Computed values

rev-vdW-DF2//r2SCAN+rVV10 gives the removal of one surface atom as H2O(g) on rearranged form of fluorinated wurtzite ZnO(10-10), with F, after adsorbing 4.5 HF per nm² (1.34 nm² cell) (remark: not checked against measurements; a rebuilt layer, which a real surface needn't reach; an upper bound) a removal energy of the most easily removed site found, with surface species providing any ligands of 1.70 eV. rev-vdW-DF2//r2SCAN+rVV10 gives the removal of one surface atom as Si(g) on initially clean Si(100)-p(2×2) with buckled dimers after adsorption of 0.8 S atoms per nm² (lateral cell area of 1.18 nm²) (remark: not checked against measurements; an upper bound) a removal energy of the most easily removed site found, with surface species providing any ligands of 4.51 eV. r2SCAN+rVV10 predicts that the removal of one surface atom as WOF4(g) on W(110)-(2×1)-O (0.5 ML, threefold hollow sites) after adsorption of 3.5 F atoms/nm² (lateral cell area of 1.13 nm²) (remark: not checked against measurements; an upper bound) has a removal energy of the most easily removed site found, with surface species providing any ligands of 7.44 eV. rev-vdW-DF2//r2SCAN+rVV10 predicts that the removal of one surface atom as CBr4(g) on 4H-SiC(0001) surface with every top-layer Si capped by one H, after 12.2 H per nm² are exchanged for Br (lateral cell area of 0.98 nm²) (remark: not checked against measurements; a rebuilt layer, which a real surface needn't reach; an upper bound; on the hexagonally stacked one of this polytype's two terraces) has a removal energy of the most easily removed site found, with surface species providing any ligands of 4.16 eV. r2SCAN+rVV10 gives the removal of one surface atom as GaF3(g) on clean GaAs(110) surface after uptake of 17.7 F atoms/nm² (lateral cell area of 1.35 nm²) (remark: not checked against measurements; a rebuilt layer, which a real surface needn't reach; an upper bound) a removal energy of the most easily removed site found, with surface species providing any ligands of 3.42 eV. rev-vdW-DF2//r2SCAN+rVV10 gives the removal of one surface atom as Pd(g) on initially unpassivated palladium (111) surface with bromine adsorbed to an areal density of 11.4 atoms/nm² (lateral cell area of 0.79 nm²) (remark: not checked against measurements; a rebuilt layer, which a real surface needn't reach; an upper bound; its electronic state is in doubt; r2SCAN+rVV10's magnetism here may be an artefact) a removal energy of the most easily removed site found, with surface species providing any ligands of 4.14 eV. r2SCAN+rVV10 gives the removal of one surface atom as LaF3(g) on rearranged form of fluorinated hexagonal La2O3(0001), with F, after adsorbing 1.7 HF per nm² (1.20 nm² cell) (remark: not checked against measurements; a rebuilt layer, which a real surface needn't reach; an upper bound) a removal energy of the most easily removed site found, with surface species providing any ligands of 6.33 eV. rev-vdW-DF2//r2SCAN+rVV10 gives the removal of one surface atom as Nb(g) on initially unpassivated niobium (110) surface with oxygen adsorbed to an areal density of 19.6 atoms/nm² (lateral cell area of 0.92 nm²) (remark: not checked against measurements; a rebuilt layer, which a real surface needn't reach; an upper bound) a removal energy of the most easily removed site found, with surface species providing any ligands of 8.56 eV. HSE06//r2SCAN+rVV10 predicts that the removal of one surface atom as WO2Br2(g) on pristine monoclinic WO$_{3}$(001) slab after swapping 0.9 O atoms per nm² for 2 Br atoms each (lateral cell area of 1.08 nm²) (remark: not checked against measurements; an upper bound) has a removal energy of the most easily removed site found, with surface species providing any ligands of 2.56 eV. rev-vdW-DF2//r2SCAN+rVV10 gives the removal of one surface atom as GaBr3(g) on GaN(10$\bar{1}$0):NH$_{2}$,H (one NH$_{2}$ per top Ga, one H per top N) with 6.1 NH$_{2}$ nm⁻² → Br (lateral cell area of 0.99 nm²) (remark: not checked against measurements; an upper bound) a removal energy of the most easily removed site found, with surface species providing any ligands of 4.39 eV. rev-vdW-DF2//r2SCAN+rVV10 predicts that the removal of one surface atom as SiF4(g) on initially bare α-quartz SiO2(0001), closed by siloxane bridges, after replacing 2.8 O per nm² by 2 F each (1.44 nm² cell) (remark: not checked against measurements; an upper bound) has a removal energy of the most easily removed site found, with surface species providing any ligands of 6.08 eV. r2SCAN+rVV10 predicts that the removal of one surface atom as Ni(g) on S-adsorbed NiSi(010) (10.6 atoms/nm² on the bare surface, Pnma setting with b shortest) (lateral cell area of 1.13 nm²) (remark: not checked against measurements; a rebuilt layer, which a real surface needn't reach; an upper bound; the starting surface has a lower form) has a removal energy of the most easily removed site found, with surface species providing any ligands of 5.79 eV. rev-vdW-DF2//r2SCAN+rVV10 predicts that the removal of one surface atom as Zr(g) on initially bare ZrN(100) after replacing 4.8 N per nm² with O (lateral cell area of 0.84 nm²) (remark: not checked against measurements; an upper bound) has a removal energy of the most easily removed site found, with surface species providing any ligands of 7.89 eV. RPBE//r2SCAN+rVV10 gives the removal of one surface atom as AlCl3(g) on initially bare amorphous Al2O3, after adsorbing 5.4 HCl per nm² (1.11 nm² cell) (remark: not checked against measurements; a rebuilt layer, which a real surface needn't reach; an upper bound; one patch of a glass that a learned potential made) a removal energy of the most easily removed site found, with surface species providing any ligands of 1.89 eV. RPBE//r2SCAN+rVV10 gives the removal of one surface atom as AuF(g) on initially unpassivated gold (111) surface with fluorine adsorbed to an areal density of 20.6 atoms/nm² (lateral cell area of 0.87 nm²) (remark: not checked against measurements; a rebuilt layer, which a real surface needn't reach; an upper bound) a removal energy of the most easily removed site found, with surface species providing any ligands of 2.36 eV. rev-vdW-DF2//r2SCAN+rVV10 gives the removal of one surface atom as TiCl4(g) on SrO-terminated tetragonal SrTiO$_{3}$(001), initially bare, with 7.4 O per nm² each replaced by 2 Cl (lateral cell area of 1.21 nm²) (remark: not checked against measurements; a rebuilt layer, which a real surface needn't reach; an upper bound) a removal energy of the most easily removed site found, with surface species providing any ligands of 4.55 eV.